{"compound": "AsBaCuOSr", "space_group": "P-1, triclinic", "method": "SevenNet-0+D3(BJ) (machine-learned potential)", "remark": "doubtful: a label or description may not fit the structure that was computed", "energy relative to the Pm order with 57% unlike pairs [meV/atom]": 8.215}
{"compound": "BrCdClFK", "space_group": "Pm, monoclinic", "system": "Pm configuration, 43% heteroatomic pairs", "method": "HSE06", "remark": "doubtful: it includes the strain energy of another functional's geometry", "energy relative to the Pm order with 57% unlike pairs [meV/atom]": 1.188}